| Formula | Case | Theory | Remark | top-contact Schottky barrier for electrons minus that of the stoichiometric contact [eV] |
|---|---|---|---|---|
| MFM capacitor at V = 0 (film: Pca21 HfO2 (001), both electrodes: W (110)) | 8 cation planes thick, bcc W strained to fit the film, abrupt single-domain model, polarization counted from cubic fluorite, with 1/2 N added for each outermost cation at its top interface, polarized toward the top interface | LDA on r²SCAN+rVV10 geometries | not checked against measurements | -0.32 |
| parallel-plate capacitor of wurtzite-type Al0.67Sc0.33N(0001) with both Pt(111) plates grounded | 8 cation planes thick, ordered alloy with zigzag chains of the rarer cation, fcc Pt strained to fit the film, abrupt single-domain model, with 1 N removed and 1 O added for each outermost cation at its top interface, polarized toward the top interface | r²SCAN+rVV10 | not checked against measurements; a band edge is near the Fermi level in r2SCAN+rVV10, so carriers may spill into the film | -2.33 |